{"formula": "uncovered (0001) face of ruthenium", "case": "surface Ru atom (bonded to H and 9 Ru, and to C of the adsorbate; 0.1 Å above the adsorbate-free surface's top heavy atom) beside the adsorbed product of the step OMe* → H2C=O* + H* (earlier: OMe is adsorbed alone), surface concentration Γ = 0.99 nm⁻²", "xc": "RPBE ΔSCF on r²SCAN+rVV10 geometries", "remark": "the product may have lower forms", "Ru 3d5/2 core-level binding energy relative to EF (calibrated against one experimental peak) [eV]": 279.69, "Ru 3d5/2 binding energy shift relative to the substrate peak [eV]": -0.31}
{"formula": "clean RuAl(110) slab", "case": "surface Ru atom (bonded to H, 6 Al and 4 Ru, and to Si of the adsorbate; 0.1 Å above the adsorbate-free surface's top heavy atom; one of 2 alike) beside reacted trisilylamine (split into H4NSi3 (on Al and Ru) and 5 × H (on Ru)), surface concentration Γ = 1.00 nm⁻²", "xc": "r²SCAN ΔSCF on r²SCAN+rVV10 geometries", "remark": "its lab check passed, but had no case like this; its calibration, in a metal, may not carry over; other products may be lower", "Ru 3d5/2 core-level binding energy relative to EF (calibrated against one experimental peak) [eV]": 278.91}